crystal & symmetry & case & method & remark & result \\
\hline
(001)-oriented polar orthorhombic Hf$_{0.5}$Zr$_{0.5}$O$_2$ (space group Pca2_1) between short-circuited (110)-oriented molybdenum electrodes & - & 8 cation planes thick, ordered alloy, bcc Mo strained to fit the film, abrupt single-domain model, polarization counted from cubic fluorite, with Pt in place of the metal of the electrode's first plane at its top interface, polarized toward the top interface, at the interface that the polarization points away from & r2SCAN+rVV10 & not checked against measurements; an electrode reconstructed & O(film)–Mo(electrode) contacts per unit interface area 18.9 per nm²; d$_{min}$(O_film–Mo_electrode) 2.05 Å; mean contact distance between the film's oxygen and the electrode's molybdenum atoms 2.18 Å; Hf(film)–Mo(electrode) contacts per unit interface area 11.4 per nm²; d$_{min}$(Hf_film–Mo_electrode) 2.97 Å; mean contact distance between the film's hafnium and the electrode's molybdenum atoms 3.39 Å \\
ordered Hf$_{0.5}$Zr$_{0.5}$O$_2$ & Pc, #7 & Si–Sc defect pair (Si$_{Hf}$–Sc$_{Hf}$), polar orthorhombic phase, Hf and Zr in alternate (001) planes, charge 0, spin 1/2, about C1 symmetry, nucleus: Si with 6 O at 1.76 to 1.88 Å, part of the defect, 1.76 Å from the atom with the most spin & DD-PBE0 on HSE06 geometries & a lower, rearranged state exists; the isotropic part lacks core polarization & ²⁹Si a$_{iso}$ 32.4 MHz; ²⁹Si anisotropic hyperfine parameter b (with A∥ = a + 2b) -0.70 MHz \\
adsorbate-free Ir (111) facet & - & W atom (bonded to 5 Cl, and to 3 Ir of the surface) of intact adsorbed WCl5, surface coverage 0.98 nm⁻² & RPBE ΔSCF on r2SCAN+rVV10 geometries & not checked against measurements; about the mean of a spin-split line; less sure for a transition metal in a compound & E$_B$(W 4f7/2) + Φ(adsorbate-free surface) − E$_B$(W 4f7/2 of W bonded to 6 F in gas-phase WF$_6$) -7.44 eV \\
β-silicon nitride & P6$_3$/m, #176 & Si–C defect pair (Si$_{N}$–C$_{N}$), charge -1, spin 1/2, on the N site with 3 Si at a mean 1.73 Å and the N site with 3 Si at a mean 1.73 Å, about C1 symmetry, nucleus: C with 4 Si at 1.82 to 1.95 Å, part of the defect, 3.37 Å from the atom with the most spin & HSE & this charge is never the stable one & smallest-magnitude principal value of the ¹³C hyperfine tensor 72.4 MHz; middle principal component of the carbon-13 HFC tensor (ordered by magnitude) 73.5 MHz; A(¹³C) principal value (largest in magnitude) 91.4 MHz; core-polarization contribution to the ¹³C isotropic hyperfine coupling constant -4.96 MHz \\
reaction Mo(PhEt)2* → Mo(cyclo[C(CHCH3)CHCHCHCHCH])(PhEt)* + H* on Mo(321) precovered with 0.6 PhEt per nm² & - & 1.67 nm² cell, PhEt: ethylbenzene & r2SCAN+rVV10//rev-vdW-DF2 & the same calculation in rev-vdW-DF2 missed its lab check on clean surfaces' barriers; any barrier to entering the layer is left out & TS energy vs. gas-phase reactant -5.60 eV \\
a-InZnO (In:Zn = 1:5) & - & Zn atom (bonded to 4 O; 3.51 Å from the defect) at interstitial H (charge +1; as a hydroxyl; nearest metals Zn at 2.2 Å, Zn at 2.4 Å, Zn at 2.4 Å, Zn at 2.7 Å and In at 2.7 Å) & LAK on r2SCAN geometries & such values missed their lab check; a learned potential made the glass; includes a lasting rearrangement of the glass & ⁶⁷Zn quadrupolar coupling constant C_Q 12.2 MHz \\
decomposition of SiH$_4$* to SiH$_3$* + H* over silicon-terminated NbSi$_2$(10$\bar{1}$2) with preadsorbed niobium (16.9 atoms/nm²) & - & in-plane cell area 1.53 nm² & optB88-vdW//rev-vdW-DF2 & the same calculation in rev-vdW-DF2 missed its lab check on clean surfaces' barriers; the surface itself rearranges; the layer rearranges into a lower form than its reference; an adsorbed state may be short-lived; counts from the reactant's rearranged layer; the layer is metastable & reverse activation barrier from the separately adsorbed products 0.72 eV \\
Si(100)-2×1 saturated with one NH$_2$ and one H per dimer (NH$_2$ groups aligned on one side of the row) & - & band of the rock of CH2 bonded to C and N (mixed with the rock of CH3 bonded to C; one mode per cell) at the reacting site after the step N-H* + Hf(NEtMe)4 → N-Hf(NEtMe)3* + HNEtMe, in-plane cell area of 1.2 nm² & r2SCAN+rVV10 & the product may have lower forms & harmonic frequency 784 cm-1; ν̃_harm with H replaced by ²H 580 cm-1 \\